DFT results

compound, symmetry, method, result
"HfO2: polar orthorhombic HfO2 with 1 La, 1 O, 1 Y and 2 H added, and 2 Hf removed, in charge state −2, structure 2a4e86", -, r²SCAN, total energy change from the initial state -0.79 eV
Ra2Ca2Bi2O, Imm2, r²SCAN+rVV10, theoretical electronic band gap 0.76 eV